{"formula": "Sc2BiO", "sg": "P4/nmm, tetragonal", "xc": "r²SCAN", "mean atomic volume [Å^3/atom]": 18.7}